Simulation summary

When the reaction Ru(tmm)(CO)3 → Ru(tmm)(CO)2* + CO (Ru(tmm)(CO)3 = tricarbonyl(trimethylenemethane)ruthenium) at a full inhibitor layer of bis(dimethylamino)dimethylsilane (bound by SiMe2(NMe2)2 + H* → SiC4H12N* + C2H7N; 2.0 per nm²), less one molecule per cell, on amorphous TiO2 with 4.1 OH per nm² (1.46 nm² cell) is calculated with HSE06-D3(BJ)//r²SCAN+rVV10 (remark: not checked against measurements; one patch of a glass that a learned potential made), the transition-state energy (relative to the separated reactants) is 0.88 eV, the activation barrier (from the adsorbed state) is 1.76 eV, the shift of the transition-state energy by the inhibitor (inhibited less uninhibited surface, each at its best site) is 0.08 eV, the reaction energy (from the separated reactants to the adsorbed products) is 0.53 eV and the reaction energy (from the separated reactants to the separated products) is 0.54 eV. When the reaction MoF6 → MoF5* + F* at a full inhibitor layer of acetylacetone (enol) (bound by Hacac → C5H7O2* + ½ H2; 3.4 per nm²), less one molecule per cell, on clean TiN(100) (lateral cell area: 1.78 nm²) is calculated with rev-vdW-DF2//r²SCAN+rVV10 (remark: not checked against measurements; its electronic state is in doubt; other bonds change too), the transition-state energy (relative to the separated reactants) is -3.09 eV, the activation barrier (from the adsorbed state) is 0.12 eV and the shift of the transition-state energy by the inhibitor (inhibited less uninhibited surface, each at its best site) is 0.53 eV. When the reaction Ru(EtCp)2 → Ru(EtCp)* + EtCp* (Ru(EtCp)2 = bis(ethylcyclopentadienyl)ruthenium) at a full inhibitor layer of 3-hexyne (bound by hexyne → C6H9* + ½ H2; 3.3 per nm²), less one molecule per cell, on clean Mo(110) surface (lateral cell area: 1.54 nm²) is calculated with optB88-vdW//r²SCAN+rVV10 (remark: not checked against measurements; from a constrained structure, not a true saddle; the inhibitors move aside, over an unknown barrier), the transition-state energy (relative to the separated reactants) is 1.08 eV, the activation barrier (from the adsorbed state) is 1.96 eV and the shift of the transition-state energy by the inhibitor (inhibited less uninhibited surface, each at its best site) is 3.26 eV. We ran HSE06-D3(BJ)//r²SCAN+rVV10 on the reaction [C2H3O2]* + Mo(CO)6 → [C2H3O2]Mo(CO)5* + CO at a full inhibitor layer of acetic acid (bound by AcOH + NH2* → C2H3O2* + NH3; 4.3 per nm²) on a-Si3N4 with 4.3 NH2/nm² and 4.3 NH/nm² (lateral cell area: 1.16 nm²) (remark: not checked against measurements; its edge-sharing tetrahedra may be unusually reactive; one patch of a glass that a learned potential made; the slab has a lower form) and found that its transition-state energy (relative to the separated reactants) is 0.77 eV, its activation barrier (from the adsorbed state) is 1.41 eV, its reaction energy (from the separated reactants to the adsorbed products) is 0.49 eV and its reaction energy (from the separated reactants to the separated products) is 0.20 eV.